Simulation summary

We ran binary-encounter-Bethe (BEB) theory on Hartree-Fock orbitals with an ωB97M-V threshold on gaseous CuCp(CO) (name: carbonyl(cyclopentadienyl)copper) (remark: not checked against measurements; Hartree-Fock's electronic state may differ from DFT's) and found that its electron-impact ionization rate coefficient (Maxwellian electrons, kT = 2 eV) is 8e-16 m³/s, its electron-impact ionization rate coefficient (Maxwellian electrons, kT = 3 eV) is 4.4e-15 m³/s, its electron-impact ionization rate coefficient (Maxwellian electrons, kT = 5 eV) is 2.2e-14 m³/s and its electron-impact ionization rate coefficient (Maxwellian electrons, kT = 10 eV) is 1e-13 m³/s.
We ran rev-vdW-DF2 on the surface reaction CH2CCH(ads) + O(ads) → CH2CC(ads) + OH(ads) on Mo(111) and found that its C-H distance in the transition state (breaking bond) is 1.41 Å, its H-O distance in the transition state (forming bond) is 1.31 Å, its magnitude of the transition state's imaginary frequency (rigid slab) is 1526 cm-1, its net Bader charge on the adsorbate in the transition state is -2.35 e and its zero-point correction to the forward barrier is -0.09 eV.
We ran B3LYP-D4/C-PCM on the third intermediate in the aqueous cleavage of the Si-O bond of SiF3-OB(OH)2 (a cluster model of borosilicate glass) by F⁻ (3 further explicit waters, etchant at 1 mol/L, associative path; at this point: adduct) and found that its Si-O distance (bond to the leaving group) is 2.040 Å.
We ran ωB97M-V//r2SCAN+rVV10 on Hf(NMe2)4 adsorbed on Ge(100)-(2×1), with one H on each dimer atom (coverage 0.78 per nm², intact) (remark: not checked against measurements) and found that its adsorption energy (negative if bound) is -0.81 eV.
When the CpRu(CO)2CH3/N2H4 thermal ALD process for Ru on Ru(0001) (doses: 10 Pa for 2 s then 100 Pa for 10 s, with 5 s purges) is calculated with a mean-field microkinetic model on rev-vdW-DF2 (worse than guessing on published processes) (remark: this model missed its lab check; the model has no sink for the precursor's carbon, so any that stays limits growth; no sign that the precursor is stable; rests on which adsorbates are assumed to crowd each other; the precursor may go on decomposing, so the real window may end far lower; the film may be impure; near this end, the cycles swing, perhaps falsely, and their mean is taken), the highest temperature of the ALD window (scanned from 50 to 400 °C) is 400 °C.
When an In atom (bonded to 6 O; 2.45 Å from the defect) at an O vacancy holding one H (charge +1; as H on metal; the missing O was bonded to 3 In and 1 Zn; nearest metals In at 1.9 Å, In at 2.5 Å, Zn at 2.6 Å, In at 2.7 Å and In at 3.3 Å) in amorphous indium gallium zinc oxide with an atomic ratio of In:Ga:Zn = 2:1:1 is calculated with LAK on r2SCAN geometries (remark: such values missed their lab check, which had only other elements; a learned potential made the glass; includes a lasting rearrangement of the glass), the quadrupole coupling C_Q of ¹¹⁵In is -276 MHz.
When the gas-phase reaction GaCl2(NHEt) → GaCl2 + NHEt is calculated with r2SCAN-D4//PBE0-D3(BJ) (remark: not checked against measurements), the bond dissociation enthalpy at 298 K is 309.9 kJ/mol.
When the gas-phase ion-pair formation e⁻ + SiI3 → SiI2⁺ + I⁻ + e⁻ is calculated with CCSD(T)//ωB97X-D3(BJ) (remark: not checked against measurements), the thermochemical threshold energy at 0 K is 7.20 eV.